At the r²SCAN molecular dynamics level, the recoil ejection of O from the surface of clean monoclinic ZrO₂(1̄11) surface (kick 50° from the outward normal at a random open azimuth to the O atom, which has 2 O-Zr bonds to the surface and is outermost, 1.33 nm² cell at 0 K) (remark: not checked against measurements; a weaker kick sends it skimming sideways, and might free it in the end) shows a threshold recoil energy of 16.4 eV and a ratio of the threshold recoil energy to the frozen-atom removal energy of 1.74.
At the r²SCAN molecular dynamics level, the recoil ejection of Si(OH) from the surface of amorphous SiO₂ (1.4 free OH nm⁻²) (kick along the outward normal to the group Si(OH) as a whole, which has 3 Si-O bonds to the surface and whose Si lies 1.05 Å below the highest atom, 1.45 nm² cell at 0 K) (remark: not checked against measurements; a learned potential made the glass; the threshold for a recoil of one of its atoms alone could be quite different) shows a threshold recoil energy (at which the Si leaves as SiO2(OH)) of 19.4 eV.